Task: estimate the r2SCAN + spin-orbit coupling result for Ca3AlAs3 (Pnma) (remark: The undoped crystal's own electrons and holes change the coefficient by 10 μV/K or more up to 10¹⁸ per cm³ at 900 K, and the second set's often at heavier doping and lower temperature too. Those values hang on the gap, and on giving electrons and holes the same relaxation time. r2SCAN usually makes a gap too narrow. HSE06 gives these bands a gap of 1.26 eV).
Answer: ni at 600 K 2.1e+15 cm^-3 and ni at 900 K 1.2e+17 cm^-3

Q: What does r2SCAN + spin-orbit coupling give for TiFe4Si3 (P4/mmm) (remark: The undoped crystal's own electrons and holes change the coefficient by 10 μV/K or more up to 10¹⁹ per cm³ at 300 K, up to 10²⁰ at 600 K and up to 10²⁰ at 900 K, and the second set's often at heavier doping and lower temperature too. Those values hang on the gap, and on giving electrons and holes the same relaxation time. HSE06 gives these bands a gap of 1.10 eV)?
A: The ni at 300 K is 3.6e+18 cm^-3, the ni at 600 K is 5e+19 cm^-3 and the ni at 900 K is 1.7e+20 cm^-3.

Task: estimate the HSE06 + spin-orbit coupling result for BaAgBiTe3 (P21/m).
Answer: ni at 300 K 1e+15 cm^-3, ni at 600 K 4.8e+17 cm^-3 and ni at 900 K 4.7e+18 cm^-3

Task: estimate the HSE06 + spin-orbit coupling result for SrCa3Si2 (Pmc21).
Answer: ni at 600 K 1.6e+16 cm^-3 and ni at 900 K 5.2e+17 cm^-3

Q: What does r2SCAN + spin-orbit coupling give for niobium dioxide (P21/c) (remark: The undoped crystal's own electrons and holes change the coefficient by 10 μV/K or more up to 10¹⁹ per cm³ at 600 K and up to 10²⁰ at 900 K, and the second set's often at heavier doping and lower temperature too. Those values, of which some even have their sign reversed, hang on the gap, and on giving electrons and holes the same relaxation time. r2SCAN usually makes a gap too narrow. HSE06 gives these bands a gap of 1.16 eV)?
A: The ni at 300 K is 2.6e+16 cm^-3, the ni at 600 K is 4.5e+18 cm^-3 and the ni at 900 K is 3.7e+19 cm^-3.

Task: estimate the HSE06 + spin-orbit coupling result for LaMgAuP2 (P3m1).
Answer: ni at 600 K 2.6e+16 cm^-3 and ni at 900 K 7e+17 cm^-3

Q: What does r2SCAN + spin-orbit coupling give for ZnSc2Se4 (Fd-3m) (remark: The undoped crystal's own electrons and holes change the coefficient by 10 μV/K or more up to 10¹⁸ per cm³ at 600 K and up to 10¹⁹ at 900 K, and the second set's often at heavier doping and lower temperature too. Those values, of which some even have their sign reversed, hang on the gap, and on giving electrons and holes the same relaxation time. r2SCAN usually makes a gap too narrow. HSE06 gives these bands a gap of 0.85 eV)?
A: The ni at 300 K is 4.7e+15 cm^-3, the ni at 600 K is 5.9e+17 cm^-3 and the ni at 900 K is 4e+18 cm^-3.

Task: estimate the r2SCAN + spin-orbit coupling result for La3AgO6 (P2/m) (remark: The undoped crystal's own electrons and holes change the coefficient by 10 μV/K or more up to 10¹⁸ per cm³ at 900 K, and the second set's often at heavier doping and lower temperature too. Those values hang on the gap, and on giving electrons and holes the same relaxation time. r2SCAN usually makes a gap too narrow. HSE06 gives these bands a gap of 2.47 eV).
Answer: ni at 900 K 9e+16 cm^-3

Task: estimate the HSE06 + spin-orbit coupling result for Ge2S3 (Pnma).
Answer: ni at 600 K 1.2e+16 cm^-3 and ni at 900 K 5.2e+17 cm^-3

Task: estimate the r2SCAN + spin-orbit coupling result for Ba2Sr2As2O (I4/mmm) (remark: The undoped crystal's own electrons and holes change the coefficient by 10 μV/K or more up to 10¹⁸ per cm³ at 900 K, and the second set's often at heavier doping and lower temperature too. Those values hang on the gap, and on giving electrons and holes the same relaxation time. r2SCAN usually makes a gap too narrow. HSE06 gives these bands a gap of 1.07 eV).
Answer: ni at 600 K 8e+15 cm^-3 and ni at 900 K 2.6e+17 cm^-3

Task: estimate the HSE06 + spin-orbit coupling result for La2CuAlS5 (Cmc21).
Answer: ni at 900 K 7.5e+14 cm^-3

Q: What does r2SCAN + spin-orbit coupling give for InGa2As3 (Cc) (remark: The undoped crystal's own electrons and holes change the coefficient by 10 μV/K or more up to 10¹⁸ per cm³ at 900 K, and the second set's often at heavier doping and lower temperature too. Those values hang on the gap, and on giving electrons and holes the same relaxation time. r2SCAN usually makes a gap too narrow. HSE06 gives these bands a gap of 0.91 eV)?
A: The ni at 300 K is 2.8e+13 cm^-3, the ni at 600 K is 2.2e+16 cm^-3 and the ni at 900 K is 2.9e+17 cm^-3.

Q: What does r2SCAN + spin-orbit coupling give for Ca3In2As4 (Pnnm) (remark: The undoped crystal's own electrons and holes change the coefficient by 10 μV/K or more up to 10¹⁸ per cm³ at 900 K, and the second set's often at heavier doping and lower temperature too. Those values hang on the gap, and on giving electrons and holes the same relaxation time. r2SCAN usually makes a gap too narrow. HSE06 gives these bands a gap of 0.82 eV)?
A: The ni at 300 K is 9.9e+12 cm^-3, the ni at 600 K is 1.9e+16 cm^-3 and the ni at 900 K is 4.4e+17 cm^-3.

Task: estimate the r2SCAN+U + spin-orbit coupling result for Ca2Ni3O8 (C2/m) (remark: The undoped crystal's own electrons and holes change the coefficient by 10 μV/K or more up to 10¹⁹ per cm³ at 900 K, and the second set's often at heavier doping and lower temperature too. Those values hang on the gap, and on giving electrons and holes the same relaxation time. HSE06 gives these bands a gap of 2.47 eV).
Answer: ni at 600 K 1.4e+16 cm^-3 and ni at 900 K 1.1e+18 cm^-3

Task: estimate the HSE06 + spin-orbit coupling result for Cd3ZnO4 (Pmn21).
Answer: ni at 900 K 2e+16 cm^-3

Task: estimate the HSE06 + spin-orbit coupling result for RhTeCl (C2/m).
Answer: ni at 900 K 1.7e+16 cm^-3

Q: What does HSE06 + spin-orbit coupling give for RuSbS (P21/c)?
A: The ni at 900 K is 3.3e+16 cm^-3.

Q: What does r2SCAN + spin-orbit coupling give for CdBeTe2 (Cm)?
A: The ni at 900 K is 3.2e+14 cm^-3.

Q: What does r2SCAN + spin-orbit coupling give for monoclinic InSe (C2/m)?
A: The ni at 600 K is 1.6e+14 cm^-3 and the ni at 900 K is 2.4e+16 cm^-3.

Q: What does r2SCAN + spin-orbit coupling give for PtSi3P2 (P1) (remark: The undoped crystal's own electrons and holes change the coefficient by 10 μV/K or more up to 10¹⁹ per cm³ at 900 K, and the second set's often at heavier doping and lower temperature too. Those values hang on the gap, and on giving electrons and holes the same relaxation time. r2SCAN usually makes a gap too narrow. HSE06 gives these bands a gap of 1.00 eV)?
A: The ni at 600 K is 3.8e+16 cm^-3 and the ni at 900 K is 8.7e+17 cm^-3.

Q: What does HSE06 + spin-orbit coupling give for ScSbSe3 (P21/m)?
A: The ni at 600 K is 1.8e+15 cm^-3 and the ni at 900 K is 1e+17 cm^-3.

Task: estimate the HSE06 + spin-orbit coupling result for 3R-molybdenum ditelluride.
Answer: ni at 600 K 2.2e+15 cm^-3 and ni at 900 K 2.2e+17 cm^-3

Q: What does HSE06 + spin-orbit coupling give for cadmium selenide (Fm-3m)?
A: The ni at 300 K is 1.2e+17 cm^-3, the ni at 600 K is 5.9e+18 cm^-3 and the ni at 900 K is 2.7e+19 cm^-3.

Q: What does r2SCAN + spin-orbit coupling give for Cu2CdGeTeS3 (Cm) (remark: The undoped crystal's own electrons and holes change the coefficient by 10 μV/K or more up to 10¹⁸ per cm³ at 600 K and up to 10¹⁹ at 900 K, and the second set's often at heavier doping and lower temperature too. Those values, of which some even have their sign reversed, hang on the gap, and on giving electrons and holes the same relaxation time. r2SCAN usually makes a gap too narrow. HSE06 gives these bands a gap of 1.17 eV)?
A: The ni at 300 K is 4.6e+14 cm^-3, the ni at 600 K is 2.1e+17 cm^-3 and the ni at 900 K is 2.4e+18 cm^-3.